Computed values

* MgSiP1.767As0.233 in I-42d, No. 122, randomly substituted solid solution: DFT-r2SCAN average first-neighbour Mg–P interatomic distance 2.55 angstrom, average first-neighbour Mg–As interatomic distance 2.60 angstrom, average first-neighbour Si–P interatomic distance 2.26 angstrom, average first-neighbour Si–As interatomic distance 2.34 angstrom
* Fe0.233Ni0.767B in Cmcm, No. 63, randomly substituted solid solution: DFT-r2SCAN average first-neighbour Fe–B interatomic distance 2.13 angstrom, average first-neighbour Ni–B interatomic distance 2.15 angstrom
* Ta0.222Cr0.778Si2 in P6222, No. 180, randomly substituted solid solution: DFT-r2SCAN average first-neighbour Ta–Si interatomic distance 2.59 angstrom, average first-neighbour Cr–Si interatomic distance 2.54 angstrom
* Ti0.75Mg0.25B2 in P6/mmm, No. 191, randomly substituted solid solution: DFT-r2SCAN average first-neighbour Ti–B interatomic distance 2.40 angstrom, average first-neighbour Mg–B interatomic distance 2.42 angstrom